crystal & space group & theory & absorption cross section per unit volume of a small sphere in water from 400 to 700 nm [μm²/μm³] & absorption cross section per unit volume of a small sphere in water from 700 to 1350 nm [μm²/μm³] \\
\hline
MgAg2Zn & No. 44 & r²SCAN & 13 & 2.3 \\
Co2ZnSn & Fm-3m & r²SCAN & 18 & 7.0 \\
TiNi15Ge4 & No. 123 & r²SCAN & 14 & 2.3 \\
Ba3LaB24 & P4/mmm & r²SCAN & 5.9 & 8.0 \\
MgCuAgGa & No. 216 & r²SCAN & 10 & 8.0 \\
YNi4As & Cmmm & r²SCAN & 24 & 4.8 \\
Ba5SrZn6 & No. 65 & r²SCAN & 38 & 7.8 \\
LaNiPtGa2 & No. 129 & r²SCAN & 20 & 5.8 \\
CaRh2GeSi & I4mm & r²SCAN & 20 & 6.3 \\
Sr2HfPd3Sb4 & No. 115 & r²SCAN & 16 & 9.6 \\
SrAgAs & No. 189 & r²SCAN & 7.7 & 2.2 \\
Mg5Pt2Ga5 & No. 12 & r²SCAN & 13 & 3.6 \\
Ca2Pd4CuGa3 & No. 115 & r²SCAN & 27 & 4.2 \\
YAsS & No. 62 & r²SCAN & 14 & 3.4 \\
ScAgAuIn & No. 216 & r²SCAN & 18 & 4.5 \\
ScCoIn & Cmcm & r²SCAN & 13 & 7.1 \\